According to RPBE + transition-state theory with r²SCAN vibrations, Si–vacancy pair on the Co sublattice in cubic CoSi2 (cobalt disilicide) (Fm-3m) (remark: the same calculation in r2SCAN missed its lab check on diffusion in compounds; the vibrations may not be converged with the k-points) has a log10 of the defect diffusion coefficient in cm²/s at 300 °C of -18.9.